Simulation summary

underdense amorphous InGaZnO<sub>4</sub> of density 5.24 g/cm³, Ga atom (bonded to 4 O at 1.81 to 1.90 Å) (the lower in coupling of 2 such), defect-free, melt-quenched sample 4 by r²SCAN with semicore states (remark: such values missed their lab check; a learned potential made the glass) -> quadrupole coupling C_Q of ⁷¹Ga 19.3 MHz
the gas-phase dissociative electron attachment e⁻ + TaO(OMe)2 → TaO(OMe)⁻ + OCH3 by B2GP-PLYP-D3(BJ)//ωB97X-D3(BJ) (remark: not checked against measurements) -> thermochemical threshold energy at 0 K 4.08 eV
single Ta atom adsorbed on the bare (001) surface of W<sub>2</sub>N in the tetragonal β-Mo<sub>2</sub>N structure, unreacted adsorbed state by RPBE (remark: the same calculation in r2SCAN+rVV10 missed its lab check; rests on an intact structure that is metastable against reacting with the surface; the surface is metastable, as it has a lower form) -> binding energy against the free atom (positive if bound) 5.79 eV
extra Al atom in borosilicate glass with four B to 15 Si, charge state 0, averaged over cells by PBEsol on r²SCAN geometries (remark: not checked against measurements; the glass is a bond-switching model; a lower path may be missing) -> barrier to migrate 10 Å from its lowest site 1.88 eV
(Al_Hf, V_O) defect pair at the 180° domain wall parallel to (110) in the polar orthorhombic Pca2₁ phase of Hf<sub>0.5</sub>Zr<sub>0.5</sub>O<sub>2</sub>, tetragonal mode reversed, polar layers unshifted, cations ordered in alternating (001) planes, net defect charge +1, positions (0, 0, 0) and (0.25, -0.25, 0.25) in the non-polar parent unit cell, O site with CN = 3, 74 Å² of wall per defect pair by LDA on r²SCAN+rVV10 geometries (remark: not checked against measurements; uncorrected for its images' field, which can attract the wall) -> binding energy to the wall (positive if they attract) 0.564 eV, size of its energy difference between the two domains 0.000 eV
CH2CCHCCH adsorbed on Al-terminated θ-CuAl2(001) by detailed balance with unit sticking on rev-vdW-DF2 (remark: this method missed its lab check on binding energies) -> log10 of the desorption rate constant in s⁻¹ (200 °C) -15.9, log10 of the desorption rate constant in s⁻¹ (300 °C) -9.6, log10 of the desorption rate constant in s⁻¹ (400 °C) -5.2
gas-phase dissociative ionization e⁻ + iPr → CH3CH⁺ (rearranged) + CH3 + 2 e⁻, parent molecule: isopropyl radical by CCSD(T)//ωB97X-D3(BJ) (remark: not checked against measurements) -> thermochemical threshold energy at 0 K 11.55 eV
reaction FeF<sub>2</sub>(g) + e⁻ → FeF⁺(g) + F(g) + 2e⁻ by CCSD(T)//ωB97X-D3(BJ) (remark: not checked against measurements) -> thermochemical threshold energy at 0 K 14.04 eV
cyclo[CH(SiCl)CHCHCHCH] adsorbed on MoSi<sub>2</sub>(112), tetragonal polymorph, Si-terminated by rev-vdW-DF2 (remark: the surface itself rearranges) -> net Bader charge on the adsorbate -2.29 e, work function change on adsorption (one adsorbate per 1.24 nm²) -0.12 eV, highest harmonic wavenumber of the adsorbate 2973 cm-1
abstraction AlCl₃(g) + CH₃(g) → AlCl₂(g) + CH₃Cl(g) by transition-state theory with Eckart tunneling on ωB97M-V//ωB97X-D3(BJ) -> log10 of the rate constant in cm³ molecule⁻¹ s⁻¹ (100 °C, high-pressure limit) -31.3, log10 of the rate constant in cm³ molecule⁻¹ s⁻¹ (200 °C, high-pressure limit) -27.4, log10 of the rate constant in cm³ molecule⁻¹ s⁻¹ (300 °C, high-pressure limit) -24.8, log10 of the rate constant in cm³ molecule⁻¹ s⁻¹ (400 °C, high-pressure limit) -22.9
baddeleyite (zirconium oxide), complex of fluorine on the oxygen site and hydrogen at an interstitial site, charge +1, spin 1/2, on the O site with 3 Zr at a mean 2.09 Å, about C1 symmetry, nucleus: Zr with 6 O at 2.11 to 2.21 Å and 1 F at 2.23 Å, with the most spin by HSE06 (remark: not checked against measurements; this charge is never the stable one) -> quadrupole coupling eQVzz/h of ⁹¹Zr -28.8 MHz, field-gradient asymmetry η 0.55
hydroxylated monoclinic HfO<sub>2</sub>(-111) slab carrying 2.3 bridging and 2.3 terminal OH groups per square nanometer, band of the antisymmetric deformation of CH3 bonded to Si (4 modes per cell) at the reacting site after the step O-H* + SiMe2(NMe2)2 → O-SiMe2(NMe2)* + HNMe2, 1.3 nm² per periodic cell by rev-vdW-DF2 (remark: such values missed their lab check in r2SCAN+rVV10; the product may have lower forms) -> harmonic wavenumber (intensity-weighted mean) 1423 cm-1
H interstitial close to the Si(001)/Al<sub>2</sub>O<sub>3</sub> interface, 0.2 Å into the Si from interface 2, the lower (001) face of Si against Al2O3, bonded to 1 O at charge +1, bonded to 1 Si at charge -1, Fermi level at the VBM of Si, against H2 molecules by r²SCAN (remark: one site in one model; not checked against measurements) -> formation energy (charge 0) 1.12 eV, formation energy (charge -1) 0.89 eV
Hf-doped InGaZnO<sub>4</sub> (R3m, 11.1% of Zn sites substituted, 1.4×10²¹ cm⁻³), crystalline, separate Ga and Zn layers, periodic dopants (q = 0), undoped r2SCAN cell, w/o SOC by LAK on r²SCAN geometries (remark: not checked against measurements) -> band velocity relative to the undoped band's (corrected for the array's band folding, at the Fermi surface) 1, spectral weight kept by the unfolded band (at the Fermi surface) 97 %, share of the band on Hf (at the Fermi surface) 1.0 %, share of the band on the replaced atom before doping (at the Fermi surface) 1.2 %
gas-phase reaction BiCl3 + HF → BiFCl2 + HCl by CCSD(T)//PBE0-D3(BJ) (remark: not checked against measurements; the barrier from the reactants' complex may be much higher) -> activation enthalpy at 298 K (one step, from separated reactants) 46.5 kJ/mol
aqueous cleavage of the Si-Si bond of Si(OSiH3)(SiH3)2-SiH3 (a cluster model of silicon under its native oxide) by HF, associative attack at 1 molar etchant, with 3 more water molecules included explicitly by ωB97M-V/C-PCM//B3LYP-D4 (remark: this method missed its lab check) -> Gibbs energy barrier at 25 °C (largest rise from the reactants or any minimum reached first) 109.3 kJ/mol, log10 of the Eyring rate per bond in s⁻¹ (25 °C, 1 mol/L of etchant) -6.4
gas-phase reaction Pt(CH3)2(cod) → Pt(cod) + C2H6, cod: 1,5-cyclooctadiene by rev-vdW-DF2//PBE0-D3(BJ) (remark: not checked against measurements) -> reaction enthalpy at 298 K 179.2 kJ/mol
amorphous Al<sub>2</sub>O<sub>3</sub> with 7.2 OH/nm², reaction O-H* + Mo(MeCp)(CO)2(NO) → O-Mo(CO)2(NO)* + MeCpH (Mo(MeCp)(CO)2(NO) = dicarbonyl(methylcyclopentadienyl)(nitrosyl)molybdenum) at a full inhibitor layer of bis(dimethylamino)dimethylsilane (bound by SiMe2(NMe2)2 + H* → SiC4H12N* + C2H7N; 1.8 per nm²), in-plane cell area 1.11 nm² by optB88-vdW//r²SCAN+rVV10 (remark: not checked against measurements; one patch of a glass that a learned potential made; the slab has a lower form) -> reaction energy (from the separated reactants to the adsorbed products) 1.22 eV, reaction energy (from the separated reactants to the separated products) 0.77 eV
amorphous Si<sub>36</sub>N<sub>22</sub>C<sub>28</sub>H<sub>54</sub> (SiCN:H, [H] = 39 at.%), reaction Si-C + NH3 → Si-NH2 + H-C of one molecule with one Si-C bond, for one representative 1.85 Å Si–C bond, attacked Si coordinated by 1 N and 3 C, leaving C by 1 H and 3 Si, at 104°, 111° and 116° to the breaking bond by rev-vdW-DF2 on r²SCAN+rVV10 geometries (remark: barely checked against measurements; the glass is a bond-switching model; probably about 0.2 eV too low, to judge by coupled cluster on molecules) -> transition-state energy (relative to the free gas and the empty glass) 3.22 eV, activation barrier (from the molecule's lowest state beside the bond) 3.60 eV
intermediate in the aqueous cleavage of the Si-N bond of Si(NH2)3-NH2 (a cluster model of silicon nitride) by H2O2 (keeping its O-O bond), 3 further explicit waters, etchant at 1 mol/L, associative path; at this point: adduct by B3LYP-D4/C-PCM -> Si-N distance (bond to the leaving group) 2.027 Å, Si-O distance (new bond) 1.807 Å, angle between the new bond and the bond to the leaving group 175 degrees
amorphous gallium zinc oxide with an atomic Ga:Zn ratio of 1:1, O atom (bonded to 1 Ga and 2 Zn; 3.27 Å from the defect) at an O vacancy holding one H (charge -1; as H on metal; the missing O was bonded to 2 Ga and 2 Zn; nearest metals Ga at 1.3 Å, Zn at 1.8 Å, Zn at 2.1 Å, Zn at 3.2 Å and Zn at 3.4 Å) by r²SCAN (remark: such values missed their lab check; a learned potential made the glass; metals trap two of the electrons, and in HSE06 such forms are almost never as stable as charge +1) -> quadrupole coupling C_Q of ¹⁷O 4.04 MHz, field-gradient asymmetry η 0.41
amorphous SiO<sub>2</sub> surface with 1.4 free OH/nm², etch step (*O)3Si(OH) + H2O(g) → (*O)2Si(OH)2 + *OH (H2O breaking the Si-O back bond), Si site with initial Si-O bond lengths of 1.62, 1.64, 1.64 and 1.66 Å, cleavage of the 1.66 Å bond, 1.45 nm² surface cell by RPBE//r²SCAN+rVV10 (remark: r2SCAN+rVV10 missed its lab check on barriers; a higher saddle may lie on the way; one patch of a glass that a learned potential made; one site of one small amorphous model; other bonds change too; the surface is metastable, as it has a lower form) -> activation barrier (from the adsorbed state) 1.37 eV, transition-state energy (relative to the separated reactants) 0.90 eV, reverse barrier 2.14 eV, overall barrier (largest rise from any state to a later one) 1.37 eV
gaseous PH2(NHtBu), name: (tert-butylamino)phosphine by binary-encounter-Bethe (BEB) theory on Hartree-Fock orbitals with an ωB97M-V threshold (remark: not checked against measurements) -> peak total electron-impact ionization cross section 16.9 Å², electron energy at the peak of the ionization cross section 72 eV
an isolated pair of neutral Fe and Se atoms, lowest electronic state found, head-on collision, by centre-of-mass energy by scalar-relativistic PBE0 (remark: not checked against measurements) -> distance of closest approach (at 1000 eV) 0.557 Å, distance of closest approach (at 3000 eV) 0.3895 Å